Computed values

Task: estimate the r²SCAN+rVV10 result for Hf(NEtMe)4 adsorbed on bare bixbyite In2O3(111) (adsorbed as the whole molecule, 0.56 per square nanometre) (remark: not checked against measurements).
Answer: adsorption energy (negative if bound) -3.17 eV

Q: What does r²SCAN+rVV10 give for trisilylamine adsorbed on Si(100)-(2×1), with one F on each dimer atom (coverage 0.85 per nm², intact) (remark: not checked against measurements; at best metastable, as a reacted form is lower in r2SCAN+rVV10)?
A: The adsorption energy (negative if bound) is -0.52 eV.

Task: estimate the optB88-vdW//rev-vdW-DF2 result for N<sub>2</sub>H<sub>4</sub> adsorbed on the Mo(321) surface with 2.4 preadsorbed Cp ligands per nm² (A = 1.67 nm²) (remark: the same calculation in rev-vdW-DF2 missed its lab check on clean surfaces; the layer has a lower arrangement that the search missed).
Answer: adsorption energy (negative if bound) -1.57 eV

Q: What does rev-vdW-DF2//r²SCAN+rVV10 give for dicobalt hexacarbonyl tert-butylacetylene adsorbed on Ge(100)-(2×1), with one Cl on each dimer atom (adsorbed as the whole molecule, 0.78 per square nanometre) (remark: not checked against measurements)?
A: The adsorption energy (negative if bound) is -0.54 eV.